[DFT (r2SCAN)] amorphous mixed oxide of indium, gallium and zinc in the atomic proportions 2:3:1, In atom (neighbours O at 2.09, 2.11, 2.13, 2.21 and 2.32 Å; nearest metal In at 2.99 Å; 1.93 Å from the defect) at an O vacancy holding one H (charge 0; as H on metal; the missing O was bonded to 2 In, 1 Ga and 1 Zn; nearest metals In at 1.9 Å, In at 2.0 Å, In at 2.6 Å, In at 2.8 Å and Ga at 3.4 Å) (remark: not checked against measurements; a learned potential made the glass; this method's Ga and In couplings were 30 to 70% too small in two measured radicals; the isotropic part lacks core polarization; this form is never the stable one in HSE06): A_iso(¹¹⁵In) = 817 MHz, principal value of A(¹¹⁵In) with the smallest magnitude = 771 MHz, intermediate-magnitude principal value of the ¹¹⁵In hyperfine tensor = 773 MHz, ¹¹⁵In hyperfine coupling tensor principal component (largest in magnitude) = 907 MHz
[DFT (r2SCAN)] amorphous mixed oxide of indium, gallium and zinc in the atomic proportions 5:1:6, In atom (neighbours O at 2.13, 2.15, 2.16, 2.23, 2.30 and 2.35 Å; nearest metal Zn at 3.01 Å; 4.98 Å from the defect) at an O vacancy (charge +1; the missing O was bonded to 2 In and 2 Zn; nearest metals In at 1.7 Å, In at 2.1 Å, Zn at 2.4 Å, Zn at 2.7 Å and Zn at 2.9 Å) (remark: not checked against measurements; a learned potential made the glass; it may ionize in a larger cell; this method's Ga and In couplings were 30 to 70% too small in two measured radicals; the isotropic part lacks core polarization; this form is never the stable one in HSE06): A_iso(¹¹⁵In) = 71.1 MHz, principal value of A(¹¹⁵In) with the smallest magnitude = 69.1 MHz, intermediate-magnitude principal value of the ¹¹⁵In hyperfine tensor = 69.3 MHz, ¹¹⁵In hyperfine coupling tensor principal component (largest in magnitude) = 74.9 MHz
[DFT (r2SCAN)] amorphous In-Ga-Zn oxide (In:Ga:Zn = 3:1:1), In atom (neighbours O at 2.03, 2.16, 2.16, 2.16 and 2.20 Å; nearest metal In at 2.98 Å; 2.66 Å from the defect) at an O vacancy (charge +1; the missing O was bonded to 3 In; nearest metals In at 1.9 Å, In at 2.1 Å, In at 2.7 Å, Zn at 3.2 Å and In at 3.6 Å) (remark: not checked against measurements; a learned potential made the glass; this method's Ga and In couplings were 30 to 70% too small in two measured radicals; the isotropic part lacks core polarization; this form is never the stable one in HSE06): A_iso(¹¹⁵In) = -17.1 MHz, principal value of A(¹¹⁵In) with the smallest magnitude = -16.4 MHz, intermediate-magnitude principal value of the ¹¹⁵In hyperfine tensor = -17.1 MHz, ¹¹⁵In hyperfine coupling tensor principal component (largest in magnitude) = -17.9 MHz
[DFT (r2SCAN)] amorphous InGaZnO4, In atom (neighbours O at 2.14, 2.14, 2.15, 2.17 and 2.25 Å; nearest metal In at 3.19 Å; 4.31 Å from the defect) at an O vacancy holding one H (charge 0; as H on metal; the missing O was bonded to 1 In, 1 Ga and 1 Zn; nearest metals Ga at 1.8 Å, In at 2.0 Å, Zn at 2.5 Å, Zn at 2.8 Å and Ga at 3.6 Å) (remark: not checked against measurements; a learned potential made the glass; it may ionize in a larger cell; this method's Ga and In couplings were 30 to 70% too small in two measured radicals; the isotropic part lacks core polarization; this form is never the stable one in HSE06): A_iso(¹¹⁵In) = 104 MHz, principal value of A(¹¹⁵In) with the smallest magnitude = 103 MHz, intermediate-magnitude principal value of the ¹¹⁵In hyperfine tensor = 103 MHz, ¹¹⁵In hyperfine coupling tensor principal component (largest in magnitude) = 106 MHz
[HSE06 on r2SCAN geometries] amorphous mixed oxide of indium, gallium and zinc in the atomic proportions 3:2:1, In atom (neighbours O at 2.08, 2.14, 2.16, 2.16 and 2.25 Å; nearest metal Zn at 3.07 Å; 4.17 Å from the defect) at an O vacancy holding one H (charge 0; as H on metal; the missing O was bonded to 1 In, 1 Ga and 1 Zn; nearest metals Zn at 1.9 Å, Ga at 1.9 Å, In at 2.2 Å, Ga at 3.3 Å and Ga at 3.8 Å) (remark: not checked against measurements; a learned potential made the glass; this method's Ga and In couplings were 30 to 70% too small in two measured radicals; the isotropic part lacks core polarization; this form is never the stable one in HSE06): A_iso(¹¹⁵In) = 113 MHz, principal value of A(¹¹⁵In) with the smallest magnitude = 109 MHz, intermediate-magnitude principal value of the ¹¹⁵In hyperfine tensor = 109 MHz, ¹¹⁵In hyperfine coupling tensor principal component (largest in magnitude) = 119 MHz
[HSE06 on r2SCAN geometries] amorphous mixed oxide of indium, gallium and zinc in the atomic proportions 2:1:3, In atom (neighbours O at 2.02, 2.06, 2.08, 2.12 and 2.65 Å; nearest metal Zn at 2.88 Å; 4.08 Å from the defect) at an O vacancy (charge +1; the missing O was bonded to 3 In and 1 Zn; nearest metals Zn at 1.9 Å, In at 2.1 Å, In at 2.6 Å, In at 2.6 Å and In at 3.2 Å) (remark: not checked against measurements; a learned potential made the glass; it may ionize in a larger cell; this method's Ga and In couplings were 30 to 70% too small in two measured radicals; the isotropic part lacks core polarization; this form is never the stable one in HSE06): A_iso(¹¹⁵In) = 36.5 MHz, principal value of A(¹¹⁵In) with the smallest magnitude = 35.1 MHz, intermediate-magnitude principal value of the ¹¹⁵In hyperfine tensor = 35.5 MHz, ¹¹⁵In hyperfine coupling tensor principal component (largest in magnitude) = 38.9 MHz
[DFT (r2SCAN)] amorphous mixed oxide of indium, gallium and zinc in the atomic proportions 5:1:3, In atom (neighbours O at 2.14, 2.14, 2.15 and 2.16 Å; nearest metal In at 3.15 Å; 1.99 Å from the defect) with the most spin in its sphere at an O vacancy (charge +1; the missing O was bonded to 4 In; nearest metals In at 2.0 Å, In at 2.3 Å, In at 2.4 Å, In at 2.6 Å and In at 3.7 Å) (remark: not checked against measurements; a learned potential made the glass; it may ionize in a larger cell; this method's Ga and In couplings were 30 to 70% too small in two measured radicals; the isotropic part lacks core polarization; this form is never the stable one in HSE06): A_iso(¹¹⁵In) = 3403 MHz, principal value of A(¹¹⁵In) with the smallest magnitude = 3311 MHz, intermediate-magnitude principal value of the ¹¹⁵In hyperfine tensor = 3312 MHz, ¹¹⁵In hyperfine coupling tensor principal component (largest in magnitude) = 3587 MHz
[HSE06 on r2SCAN geometries] amorphous In-Zn mixed oxide with a molar In-to-Zn ratio of 5:1, In atom (neighbours O at 2.09, 2.14, 2.14, 2.14 and 2.15 Å; nearest metal In at 3.13 Å; 5.09 Å from the defect) at an O vacancy (charge +1; the missing O was bonded to 3 In; nearest metals In at 1.9 Å, In at 2.0 Å, In at 2.1 Å, In at 3.5 Å and In at 3.8 Å) (remark: not checked against measurements; a learned potential made the glass; it may ionize in a larger cell; this method's Ga and In couplings were 30 to 70% too small in two measured radicals; the isotropic part lacks core polarization; this form is never the stable one in HSE06): A_iso(¹¹⁵In) = 126 MHz, principal value of A(¹¹⁵In) with the smallest magnitude = 124 MHz, intermediate-magnitude principal value of the ¹¹⁵In hyperfine tensor = 125 MHz, ¹¹⁵In hyperfine coupling tensor principal component (largest in magnitude) = 130 MHz
[DFT (r2SCAN)] amorphous In-Zn mixed oxide with a molar In-to-Zn ratio of 1:3, In atom (neighbours O at 2.09, 2.09, 2.18, 2.20 and 2.22 Å; nearest metal Zn at 2.96 Å; 4.6 Å from the defect) at interstitial H (charge 0; as H on metal; nearest metals Zn at 1.6 Å, Zn at 1.7 Å, Zn at 2.8 Å, In at 2.9 Å and Zn at 3.4 Å) (remark: a learned potential made the glass; the structure isn't a minimum in HSE06; this method's Ga and In couplings were 30 to 70% too small in two measured radicals; the isotropic part lacks core polarization; this form is never the stable one in HSE06): A_iso(¹¹⁵In) = -38.4 MHz, principal value of A(¹¹⁵In) with the smallest magnitude = -38.1 MHz, intermediate-magnitude principal value of the ¹¹⁵In hyperfine tensor = -38.1 MHz, ¹¹⁵In hyperfine coupling tensor principal component (largest in magnitude) = -39.1 MHz
[LAK on r2SCAN geometries] amorphous In-Ga mixed oxide with a molar In-to-Ga ratio of 1:1, In atom (neighbours O at 2.05, 2.09, 2.12, 2.18 and 2.19 Å; nearest metal Ga at 3.12 Å; 4.66 Å from the defect) at an O vacancy (charge +1; the missing O was bonded to 3 Ga; nearest metals Ga at 1.8 Å, Ga at 2.5 Å, Ga at 2.7 Å, In at 3.0 Å and Ga at 3.3 Å) (remark: not checked against measurements; a learned potential made the glass; it may ionize in a larger cell; the isotropic part lacks core polarization; this form is never the stable one in HSE06): A_iso(¹¹⁵In) = 161 MHz, principal value of A(¹¹⁵In) with the smallest magnitude = 158 MHz, intermediate-magnitude principal value of the ¹¹⁵In hyperfine tensor = 158 MHz, ¹¹⁵In hyperfine coupling tensor principal component (largest in magnitude) = 168 MHz
[DFT (r2SCAN)] amorphous mixed oxide of indium, gallium and zinc in the atomic proportions 1:4:1, In atom (neighbours O at 2.05, 2.10, 2.13, 2.18 and 2.18 Å; nearest metal Zn at 3.05 Å; 4.47 Å from the defect) at an O vacancy (charge +1; the missing O was bonded to 1 In and 2 Ga; nearest metals In at 1.4 Å, Ga at 1.8 Å, Ga at 3.2 Å, Ga at 3.3 Å and Ga at 3.4 Å) (remark: not checked against measurements; a learned potential made the glass; this method's Ga and In couplings were 30 to 70% too small in two measured radicals; the isotropic part lacks core polarization; this form is never the stable one in HSE06): A_iso(¹¹⁵In) = 36.6 MHz, principal value of A(¹¹⁵In) with the smallest magnitude = 34.0 MHz, intermediate-magnitude principal value of the ¹¹⁵In hyperfine tensor = 34.4 MHz, ¹¹⁵In hyperfine coupling tensor principal component (largest in magnitude) = 41.3 MHz
[DFT (r2SCAN)] amorphous mixed oxide of indium, gallium and zinc in the atomic proportions 4:1:1, In atom (neighbours O at 2.08, 2.11, 2.17, 2.23, 2.39 and 2.54 Å; nearest metal In at 3.22 Å; 6.06 Å from the defect) at an O vacancy (charge +1; the missing O was bonded to 3 In and 2 Zn; nearest metals In at 2.4 Å, Zn at 2.4 Å, In at 2.5 Å, Zn at 2.5 Å and In at 2.6 Å) (remark: not checked against measurements; a learned potential made the glass; it may ionize in a larger cell; this method's Ga and In couplings were 30 to 70% too small in two measured radicals; the isotropic part lacks core polarization; this form is never the stable one in HSE06): A_iso(¹¹⁵In) = 119 MHz, principal value of A(¹¹⁵In) with the smallest magnitude = 118 MHz, intermediate-magnitude principal value of the ¹¹⁵In hyperfine tensor = 118 MHz, ¹¹⁵In hyperfine coupling tensor principal component (largest in magnitude) = 122 MHz
[HSE06 on r2SCAN geometries] amorphous mixed oxide of indium, gallium and zinc in the atomic proportions 2:1:1, In atom (neighbours O at 2.07, 2.09, 2.19, 2.27 and 2.32 Å; nearest metal Ga at 2.97 Å; 2.39 Å from the defect) at an O vacancy holding one H (charge 0; as H on metal; the missing O was bonded to 3 In and 1 Zn; nearest metals In at 1.8 Å, Zn at 2.1 Å, In at 2.2 Å, In at 2.4 Å and Ga at 3.3 Å) (remark: not checked against measurements; a learned potential made the glass; it may ionize in a larger cell; this method's Ga and In couplings were 30 to 70% too small in two measured radicals; the isotropic part lacks core polarization; this form is never the stable one in HSE06): A_iso(¹¹⁵In) = 2011 MHz, principal value of A(¹¹⁵In) with the smallest magnitude = 1950 MHz, intermediate-magnitude principal value of the ¹¹⁵In hyperfine tensor = 1954 MHz, ¹¹⁵In hyperfine coupling tensor principal component (largest in magnitude) = 2128 MHz
[LAK on r2SCAN geometries] amorphous In2O3, In atom (neighbours O at 2.05, 2.10, 2.16 and 2.27 Å; nearest metal In at 3.13 Å; 2.23 Å from the defect) with the most spin in its sphere at an O vacancy (charge +1; the missing O was bonded to 4 In; nearest metals In at 1.9 Å, In at 2.2 Å, In at 2.3 Å, In at 2.6 Å and In at 3.6 Å) (remark: not checked against measurements; a learned potential made the glass; it may ionize in a larger cell; the isotropic part lacks core polarization; this form is never the stable one in HSE06): A_iso(¹¹⁵In) = 2178 MHz, principal value of A(¹¹⁵In) with the smallest magnitude = 2098 MHz, intermediate-magnitude principal value of the ¹¹⁵In hyperfine tensor = 2099 MHz, ¹¹⁵In hyperfine coupling tensor principal component (largest in magnitude) = 2337 MHz
[LAK on r2SCAN geometries] amorphous mixed oxide of indium, gallium and zinc in the atomic proportions 3:1:2, In atom (neighbours O at 2.10, 2.10, 2.10, 2.13 and 2.24 Å; nearest metal Zn at 3.10 Å; 4.71 Å from the defect) at an O vacancy (charge +1; the missing O was bonded to 2 In and 1 Ga; nearest metals Ga at 1.7 Å, In at 2.1 Å, In at 2.4 Å, Ga at 3.4 Å and Zn at 3.5 Å) (remark: not checked against measurements; a learned potential made the glass; the isotropic part lacks core polarization; this form is never the stable one in HSE06): A_iso(¹¹⁵In) = 103 MHz, principal value of A(¹¹⁵In) with the smallest magnitude = 98.0 MHz, intermediate-magnitude principal value of the ¹¹⁵In hyperfine tensor = 98.0 MHz, ¹¹⁵In hyperfine coupling tensor principal component (largest in magnitude) = 114 MHz
[HSE06 on r2SCAN geometries] amorphous In-Ga mixed oxide with a molar In-to-Ga ratio of 3:1, In atom (neighbours O at 2.08, 2.08, 2.14, 2.18 and 2.29 Å; nearest metal In at 3.11 Å; 3.27 Å from the defect) at an O vacancy holding one H (charge 0; as H on metal; the missing O was bonded to 4 In; nearest metals In at 1.9 Å, In at 2.0 Å, In at 2.4 Å, In at 3.8 Å and In at 3.8 Å) (remark: not checked against measurements; a learned potential made the glass; it may ionize in a larger cell; this method's Ga and In couplings were 30 to 70% too small in two measured radicals; the isotropic part lacks core polarization; this form is never the stable one in HSE06): A_iso(¹¹⁵In) = 171 MHz, principal value of A(¹¹⁵In) with the smallest magnitude = 167 MHz, intermediate-magnitude principal value of the ¹¹⁵In hyperfine tensor = 167 MHz, ¹¹⁵In hyperfine coupling tensor principal component (largest in magnitude) = 180 MHz